First-principles data

compound; system; theory; result
zinc blende AlN with Mg on 12.5% of the cation sites and W on 4.17% of the cation sites; stress-free, one quasi-random Al40Mg6W2N48 cell; r2SCAN+rVV10; "mean Bader charge of Al 2.49 e; mean Bader charge of Mg 1.69 e; mean Bader charge of W 2.48 e; mean Bader charge of N -2.39 e"
monoclinic (P21/c) Hf0.5Zr0.5O2 where Al and Ti occupy 6.25% and 3.12% of the cation sites and compensating vacancies occupy 1.56% of the O sites; zero stress, one Zr15Hf14Al2TiO63 special quasirandom structure (SQS); r2SCAN+rVV10; "mean Bader charge of Al 2.59 e; mean Bader charge of Hf 2.72 e; mean Bader charge of Zr 2.68 e; mean Bader charge of Ti 2.35 e; mean Bader charge of O -1.36 e"